Within DFT (r2SCAN), an O atom (bonded to 1 Ga and 2 Zn; 2.92 Å from the defect) at interstitial H (charge +1; as a hydroxyl; nearest metals Ga at 2.2 Å, Zn at 2.3 Å, Zn at 2.4 Å, In at 3.1 Å and Ga at 3.1 Å) in InGaZnO$_{4}$ in a low-density amorphous state at 4.75 g/cm³ (remark: such values missed their lab check; a learned potential made the glass; includes a lasting rearrangement of the glass) is found to have a quadrupole coupling C_Q of ¹⁷O of 5.04 MHz and a field-gradient asymmetry η of 0.09.